Simulation summary

Si-site C complexed with H in the vicinity of the interface between SiO₂ and basal-plane 4H-SiC (interface 2 (SiO₂ on the carbon face, (0001̄), of 4H-SiC), 1.4 Å into the 4H-SiC) was studied in r²SCAN (remark: one site in one model; this method missed its lab check), where its C–H bond length in charge state +1 equals 1.096 Å, its carbon–hydrogen harmonic stretching wavenumber, charge state +1 equals 2842 cm⁻¹, its C-H stretch wavenumber with anharmonic correction, charge +1 equals 2638 cm⁻¹, its harmonic C-D bond-stretching wavenumber, charge state q = +1 equals 2087 cm⁻¹ and its anharmonic C–D stretching-mode wavenumber (q = +1) equals 1976 cm⁻¹.